crystal  symmetry  system  method  remark  result
bilayer of a-HfO2 on top of a-Al2O3  -  O atom (bonded to 1 Al at 1.80 Å and 2 Hf at 2.00 to 2.28 Å; 4.4 Å from the defect's centre; 1.4 Å into the amorphous HfO2 from the interface) at an O vacancy (charge +2; 1.0 Å into the amorphous Al2O3 from the interface) in a stack  HSE06 ΔSCF  atoms' shifts narrowly missed their lab check; one small model of the interface; includes a wider rearrangement of the stack  defect-induced shift in the O 1s binding energy of the same atom 0.40 eV
A-type lanthanum sesquioxide  -  native O interstitial (O(i)), charge -2, atom: O with 6 La at 2.58 to 2.60 Å and 8 O at 2.65 to 3.07 Å, part of the defect  r²SCAN ΔSCF  such values missed their lab check  O 1s core-level shift with respect to the site-averaged pristine bulk value -1.27 eV; initial-state component of the O 1s XPS chemical shift, referenced to the mean of all oxygen sites in the defect-free crystal -1.23 eV; final-state relaxation contribution to the O 1s BE shift from the perfect-lattice O site average -0.04 eV
bilayer of a-HfO2 on top of a-SiO2  -  O atom (bonded to 3 Hf at 1.97 to 2.09 Å; 3.8 Å from the defect's centre; 3.2 Å into the amorphous HfO2 from the interface) at an O vacancy (charge +1; spin moment 1 μB; 5.5 Å into the amorphous HfO2 from the interface) in a stack  HSE06 ΔSCF  atoms' shifts narrowly missed their lab check; one small model of the interface; the mean of any spin-split line  defect-induced shift in the O 1s binding energy of the same atom 0.27 eV
Hf0.5Zr0.5O2/SiO2 on Si(001)  -  O atom (bonded to 2 Si at 1.65 to 1.66 Å with an angle of 145°; 1.7 Å from the defect's centre; 0.1 Å into the Si from the Si/SiO2 interface at the channel's upper face) at a Si dangling bond (backed by two Si and one O) (charge 0; spin moment 1 μB; 0.6 Å into the Si from the Si/SiO2 interface at the channel's upper face) in a stack  r²SCAN ΔSCF on HSE06 geometries  atoms' shifts narrowly missed their lab check; one small model of the interface; the mean of any spin-split line  defect-induced shift in the O 1s binding energy of the same atom -0.12 eV
non-crystalline In-Zn oxide of metal composition In:Zn = 1:1  -  O atom (of a hydroxyl; neighbours In at 2.15 Å (which has 6 O), In at 2.23 Å (5 O), In at 2.43 Å (5 O); H at 0.976 Å; 0.98 Å from the defect) at interstitial H (charge -1; as a hydroxyl; nearest metals In at 2.6 Å, In at 2.6 Å, Zn at 2.7 Å, In at 2.7 Å and Zn at 2.7 Å)  HSE06 ΔSCF on r²SCAN geometries  a learned potential made the glass; the structure isn't a minimum in HSE06; it may ionize in a larger cell; metals trap two of the electrons, and in HSE06 such forms are almost never as stable as charge +1; includes a lasting rearrangement of the glass; without the cell's charged background, about 0.2 eV higher per unit of positive charge  EB(O 1s) − ⟨EB(O 1s, defect-free film)⟩ 1.74 eV
hydroxylated m-ZrO2(-111) slab with 4.5 bridge-bonded OH per nm² of surface  -  O atom (in C4H13N2OZr; bonded to H and Zr, and to Zr of the surface) of the adsorbed product of the step O-Zr(NMe2)3* + H2O → O-Zr(NMe2)2(OH)* + HNMe2 (earlier: Zr(NMe2)4 binds at O-H and loses NMe2 as HNMe2), adsorbed at an areal density of 0.75/nm²  r²SCAN ΔSCF on r²SCAN+rVV10 geometries  not checked against measurements; the product may have lower forms  O 1s chemical shift referenced to the oxygen atom bonded to 2 H in the free H2O molecule -3.20 eV; O 1s initial-state shift vs. O bound to 2 H in H2O(g) 0.15 eV; O 1s core-level shift minus its initial-state part, relative to O bonded to 2 H in gas-phase H2O -3.35 eV
uncovered (110) face of tungsten  -  O atom (bonded to H and C, and to W of the surface) of intact adsorbed acetic acid, adsorbed at an areal density of 0.88/nm²  PBEsol ΔSCF on r²SCAN+rVV10 geometries  not checked against measurements; at best metastable, as a reacted form is lower  binding-energy shift ΔEb of the O 1s photoemission peak after adding the work function of the surface without adsorbates, taking O attached to H and C in gas-phase AcOH as zero -1.79 eV
Al2O3/In0.5Ga0.5As(001) stack (cation-terminated substrate)  -  O atom (bonded to 3 Al at 1.74 to 1.87 Å; 5.4 Å into the amorphous Al2O3 from the interface) in a stack  HSE06 ΔSCF  atoms' shifts narrowly missed their lab check; one small model of the interface; the alloy is an ordered stand-in  O 1s BE shift (reference: mean peak position inside the amorphous Al2O3 film) -0.49 eV
orthorhombic Hf0.5Zr0.5O2(100) on amorphous SiO2  -  O atom (bonded to 2 Zr at 2.01 to 2.20 Å and 1 Hf at 2.11 Å; 3.0 Å from the defect's centre; 1.8 Å into the orthorhombic Hf0.5Zr0.5O2 from the interface) at an O vacancy (charge -1; spin moment 1 μB; 0.3 Å into the orthorhombic Hf0.5Zr0.5O2 from the interface) in a stack  PBEsol ΔSCF on HSE06 geometries  atoms' shifts narrowly missed their lab check; one small model of the interface; the alloy is an ordered stand-in; the mean of any spin-split line  core-level O 1s binding-energy shift (relative to the mean line inside the orthorhombic Hf0.5Zr0.5O2 without the defect) -0.24 eV
amorphous In-Ga-Zn oxide (In:Ga:Zn = 1:1:4)  -  O atom (neighbours Ga at 1.92 Å (which has 4 O), Zn at 1.94 Å (4 O), Zn at 1.99 Å (4 O), Zn at 2.06 Å (4 O); 2.96 Å from the defect) at interstitial H (charge -1; as H on metal; nearest metals Zn at 1.7 Å, In at 2.0 Å, Zn at 2.4 Å, Zn at 3.1 Å and Ga at 3.3 Å)  HSE06 ΔSCF on r²SCAN geometries  not checked against measurements; a learned potential made the glass; usually not the lowest form at this charge; without the cell's charged background, about 0.2 eV higher per unit of positive charge  EB(O 1s) − ⟨EB(O 1s, defect-free film)⟩ 0.33 eV
H-terminated Si0.5Ge0.5(100)-(2×1) (one H per dimer atom)  -  O atom (in O3Ru; bonded to Ru; one of 2 alike) of reacted RuO4 (split into O3Ru (on Ge and Si) and O (on Si)), adsorbed at an areal density of 0.82/nm²  HSE06 ΔSCF on r²SCAN+rVV10 geometries  not checked against measurements; one random arrangement of the alloy; other products may be lower; less sure, as electrons probably drifted into a level that the hole pulls down  ΔBE(O 1s) vs. O bonded to Ru in RuO4(g) -4.32 eV
non-crystalline In-Zn oxide of metal composition In:Zn = 1:3  -  O atom (of those within 4 Å) whose 1s level changes most at an O vacancy holding one H (charge +1)  HSE06 ΔSCF on r²SCAN geometries  not checked against measurements; a learned potential made the glass; without the cell's charged background, about 0.2 eV higher per unit of positive charge; some sites aren't minima in HSE06; some sites include a lasting rearrangement of the glass  O 1s ⟨ΔEb⟩ over 12 sites (zero at the mean O binding energy of the film without defects) 0.17 eV; O 1s core-level binding energy shift relative to the O average in the defect-free film (minimum over 12 sites) -0.50 eV; highest of 12 site-resolved oxygen 1s binding-energy shifts, with the oxygen mean in the defect-free film taken as zero 0.59 eV
amorphous In-Ga-Zn-O (In:Ga:Zn = 1:3:2)  -  O atom (of a hydroxyl; neighbours Ga at 1.89 Å (which has 4 O), Zn at 2.10 Å (4 O); H at 0.970 Å; 0.97 Å from the defect) at interstitial H (charge +1; as a hydroxyl; nearest metals Ga at 2.3 Å, Zn at 2.4 Å, Ga at 3.3 Å, Zn at 3.3 Å and Zn at 3.4 Å)  r²SCAN ΔSCF  a learned potential made the glass; without the cell's charged background, about 0.2 eV higher per unit of positive charge  EB(O 1s) − ⟨EB(O 1s, defect-free film)⟩ 1.80 eV
H-covered Si(100)-p(2×1) with all dimers doubly occupied (one H per dimer Si)  -  O atom (in C5H6F3O2; bonded to C, and to Si of the surface; accepting an H bond from O) of reacted trifluoroacetylacetone (enol) (turned into C5H6F3O2 (with H from the slab, on Si)), adsorbed at an areal density of 0.85/nm²  HSE06 ΔSCF on r²SCAN+rVV10 geometries  not checked against measurements; other products may be lower  core-level O 1s binding-energy shift (relative to O bonded to H and C in gaseous Htfac) -2.76 eV
rhombohedral lanthanum aluminium oxide  R-3c  N atom occupying an O lattice site (NO), charge -1, atom: O with 2 Al at 1.89 to 1.92 Å and 4 La at 2.52 to 2.84 Å, 3.8 Å from the defect  PBEsol ΔSCF on r²SCAN geometries  such values missed their lab check  O 1s core-level shift (CLS) referenced to the ideal bulk crystal -0.17 eV
a-InGaZnO4 obtained at a quenching rate of 3 K ps⁻¹  -  O atom (neighbours Ga at 1.87 Å (which has 4 O), Zn at 2.12 Å (5 O), In at 2.19 Å (5 O), In at 2.33 Å (5 O); 2.49 Å from the defect) at interstitial H (charge -1; as H on metal; nearest metals In at 1.9 Å, In at 2.0 Å, Ga at 2.7 Å, Ga at 2.8 Å and Zn at 3.0 Å)  LAK ΔSCF on r²SCAN geometries  not checked against measurements; a learned potential made the glass; usually not the lowest form at this charge; without the cell's charged background, about 0.2 eV higher per unit of positive charge  EB(O 1s) − ⟨EB(O 1s, defect-free film)⟩ -0.17 eV
non-crystalline In-Ga oxide of metal composition In:Ga = 3:1  -  O atom (of those within 4 Å) whose 1s level changes most at interstitial H (charge -1)  r²SCAN ΔSCF  not checked against measurements; a learned potential made the glass; without the cell's charged background, about 0.2 eV higher per unit of positive charge; some sites aren't minima in HSE06; some sites include a lasting rearrangement of the glass; most sites probably have a lower form  O 1s ⟨ΔEb⟩ over 16 sites (zero at the mean O binding energy of the film without defects) -0.38 eV; O 1s core-level binding energy shift relative to the O average in the defect-free film (minimum over 16 sites) -0.98 eV; highest of 16 site-resolved oxygen 1s binding-energy shifts, with the oxygen mean in the defect-free film taken as zero 0.34 eV; O 1s core-level shift (CLS) from the mean O 1s binding energy of the defect-free film, averaged over the 5 sites with 2 In and 1 Ga nearest neighbours -0.33 eV; avg. ΔBE(O 1s) (3 sites bonded to 3 In, vs. mean O BE of the defect-free film) -0.79 eV; avg. ΔBE(O 1s) (4 sites bonded to 4 In, vs. mean O BE of the defect-free film) -0.56 eV
metal-insulator-metal stack of monoclinic (010) ZrO2 with (001) TiN electrodes and an additional oxygen dose of 5.5 × 10¹⁴ atoms/cm²  -  O atom (bonded to 1 Al at 2.00 Å and 5 Ti at 2.23 to 2.38 Å; bonded to the added Al; in the electrode's outer plane) at Al on N's site (2.0 Å into the monoclinic ZrO2(010) from the electrode's outer plane) in a stack  LAK ΔSCF on r²SCAN geometries  atoms' shifts narrowly missed their lab check; one small model of the interface; includes a wider rearrangement of the stack; atoms move off their sites  defect-induced shift in the O 1s binding energy of the same atom 1.13 eV
monoclinic gallium sesquioxide  -  Al atom occupying a Ga lattice site (AlGa), charge 0, on the Ga site with 6 O at 1.94 to 2.07 Å, atom: O with 2 Ga at 1.84 to 1.95 Å and 1 Al at 1.88 Å, 1.9 Å from the defect  HSE06 ΔSCF on r²SCAN geometries  such values missed their lab check  ΔEB(O 1s) relative to the same site in the perfect lattice -0.01 eV; O 1s core-level shift with respect to the site-averaged pristine bulk value -0.24 eV
cassiterite (tin(IV) oxide)  -  S atom occupying an O lattice site (SO), charge 0, atom: O with 3 Sn at 2.03 to 2.10 Å, 2.8 Å from the defect  r²SCAN ΔSCF  such values missed their lab check  O 1s core-level shift (CLS) referenced to the ideal bulk crystal -0.24 eV; initial-state contribution to the O 1s core-level shift relative to the perfect crystal -0.18 eV; ΔEB(O 1s) due to final-state effects (vs. the pristine host) -0.06 eV
amorphous In-Ga-Zn-O (In:Ga:Zn = 2:1:1)  -  O atom (of a hydroxyl; neighbours Ga at 2.02 Å (which has 3 O), In at 2.19 Å (5 O), In at 2.29 Å (7 O); H at 1.043 Å; 1.04 Å from the defect) at interstitial H (charge -1; as a hydroxyl; nearest metals Ga at 2.4 Å, In at 2.7 Å, In at 2.7 Å, In at 2.8 Å and In at 2.8 Å)  LAK ΔSCF on r²SCAN geometries  a learned potential made the glass; metals trap two of the electrons, and in HSE06 such forms are almost never as stable as charge +1; without the cell's charged background, about 0.2 eV higher per unit of positive charge  EB(O 1s) − ⟨EB(O 1s, defect-free film)⟩ 0.67 eV
uncovered (111) face of iridium  -  O atom (bonded to 3 Ir of the surface) of reacted N2O (split into N2 (on Ir) and O (on Ir)), adsorbed at an areal density of 0.98/nm²  RPBE ΔSCF on r²SCAN+rVV10 geometries  not checked against measurements; other products may be lower  O 1s binding energy plus the adsorbate-free surface's work function minus the 1s binding energy of O bonded to N in gaseous N2O -6.01 eV
monoclinic hafnium(IV) oxide  -  S atom occupying an O lattice site (SO), charge 0, on the O site with 3 Hf at 2.04 to 2.14 Å, atom: O with 3 Hf at 2.03 to 2.25 Å, 2.8 Å from the defect  r²SCAN ΔSCF  such values missed their lab check  ΔEB(O 1s) relative to the same site in the perfect lattice -0.30 eV; O 1s core-level shift with respect to the site-averaged pristine bulk value -0.54 eV; initial-state contribution to the O 1s core-level shift relative to the same site in the perfect crystal -0.18 eV; final-state term of the O 1s CLS (referenced to the equivalent site in the defect-free bulk) -0.12 eV
HfO2/SiO2 on Si(001)  -  O atom (bonded to 2 Si at 1.62 Å with an angle of 146°; 2.5 Å into the amorphous SiO2 from the Si/SiO2 interface at the channel's upper face) in a stack  HSE06 ΔSCF  atoms' shifts narrowly missed their lab check; one small model of the interface  O 1s XPS chemical shift referenced to the mean line in the interior of the amorphous SiO2 above the channel 0.00 eV